Calculated properties

According to PET-OMat-S+D3(BJ) (machine-learned potential), a (001) slab of roterbärite (CuPdBiSe₃) (film thickness 13.3 Å) has a surface formation energy of 0.51 J m-2. At the HSE03 level, the tetragonal Co₂Pt₂NiAl(110) surface (No. 99) (film thickness 3.8 Å) (remark: doubtful) shows a spin polarization around the Fermi energy of -12.21 %. According to DFT (r2SCAN), tetragonal Hf₂MoGe₂ (No. 127) has a lattice parameter a of 6.770 Å, a c lattice constant of 3.774 Å, a density of 11.49 g cm⁻³, an average nearest-neighbor distance of 2.600 Å and an average distance d_avg from Hf to the 6 nearest atoms of 2.759 Å. At the DFT (r2SCAN) level, the monoclinic CdHg₂Se₃(010) surface (No. 9) (film thickness 13.0 Å) shows an electron affinity of 4.84 eV.